With DFT (r2SCAN), we obtain for an ordered alloy with Ga on 1 of 8 Al sites in AlN (P6₃mc) (wurtzite structure, neutral Al7GaN8 cell of symmetry P3m1, in shear on (10-10) along [-12-10], other stresses relaxed) a normal strain εn across the shear plane at γ = 21% of 2.8 %, a normal strain εn across the shear plane at γ = 24.5% of 3.4 %, a normal strain εn across the shear plane at γ = 26.2% of 3.6 % and a normal strain εn across the shear plane at γ = 28% of 3.9 %.